Computed values

Fe3GaN (space group Pm-3m) by r2SCAN (remark: doubtful: a missing or small moment may come from starting with too little spin, or none) → density of states within about 0.2 eV of the Fermi level 0.711 states/eV per atom